formula; space group; system; theory; remark; result
ZrPdNiSn; F-43m; -; HSE; doubtful: it includes the strain energy of another functional's geometry; heat of formation -0.73 eV/atom
LaAlWO6; P312; -; r2SCAN+D3(BJ); -; heat of formation -3.09 eV/atom
YFePdSi2; I-4m2; (100) surface plane, 9.9-Å-thick slab; r²SCAN; doubtful; WF 4.15 eV
PbSn2Te3; Immm; -; HSE; -; calculated VBM–CBM gap 0.47 eV